Simulation summary

| Compound | Theory | Activation barrier from the adsorbed reactant [eV] |
|---|---|---|
| loss of one H atom from adsorbed Ru(C2H5) to the Ru(10-11) surface, leaving Ru(CH3CH)* and H* | RPBE//rev-vdW-DF2 | 0.96 |